DFT results

an adlayer of SiCl on Si-terminated C54-TiSi2(111), 1.36 nm² cell
functional: optB88-vdW//rev-vdW-DF2
remark: not checked against measurements; the surface itself rearranges
coverage-dependent average formation energy per adsorbate, θ = 2.9 nm⁻², relative to SiH₄, HCl and H₂ in the gas phase: -1.19 eV
coverage-dependent average formation energy per adsorbate, θ = 4.4 nm⁻², relative to SiH₄, HCl and H₂ in the gas phase: -1.17 eV
coverage-dependent average formation energy per adsorbate, θ = 8.8 nm⁻², relative to SiH₄, HCl and H₂ in the gas phase: -1.06 eV
coverage-dependent average formation energy per adsorbate, θ = 10.3 nm⁻², relative to SiH₄, HCl and H₂ in the gas phase: -0.93 eV

Ruddlesden-Popper Sr2TiO4, (001) film at -2% biaxial strain, space group I4/mmm
functional: DFT-PBEsol
remark: not checked against measurements
softest optical mode frequency at Γ (28 atoms per cell, LO-TO splitting not included): 52 cm^-1
max. optical phonon freq. at Γ (28-atom cell, no NAC): 880 cm^-1

gaseous Sn(dmamp)2, name: bis(1-dimethylamino-2-methyl-2-propoxo)tin
functional: B2GP-PLYP-D3(BJ)//ωB97X-D3(BJ)
remark: not checked against measurements
VIE: 7.11 eV
adiabatic ionisation potential (AIP): 6.64 eV

gas-phase protolysis MoH2Cp2 + HCOOH → MoH2(HCOO)Cp + CpH
functional: transition-state theory with Eckart tunneling on PW6B95-D3(BJ)//ωB97X-D3(BJ)
remark: the same calculation in ωB97M-V missed its lab check on rates; needs a change of spin, so may be far slower
log10 of the high-pressure rate constant k∞ (cm³ molecule⁻¹ s⁻¹) on the singlet potential energy surface at T = 100 °C: -33.9
log10 of the high-pressure rate constant k∞ (cm³ molecule⁻¹ s⁻¹) on the singlet potential energy surface at T = 200 °C: -29.8
log10 of the high-pressure rate constant k∞ (cm³ molecule⁻¹ s⁻¹) on the singlet potential energy surface at T = 300 °C: -27.1
log10 of the high-pressure rate constant k∞ (cm³ molecule⁻¹ s⁻¹) on the singlet potential energy surface at T = 400 °C: -25.2